Computed values

HSE06 on r2SCAN geometries run on amorphous In-Ga-O with In:Ga = 1:2, 108 O atoms, quenched structure 6, no defects (remark: such values missed their lab check; a learned potential made the glass) finished: mean size of the quadrupole coupling C_Q of ¹⁷O (over all) = 4.84 MHz, mean size of the quadrupole coupling C_Q of ¹⁷O (over the 84 bonded to 3 metals) = 5.32 MHz, mean size of the quadrupole coupling C_Q of ¹⁷O (over the 22 bonded to 4 metals) = 2.86 MHz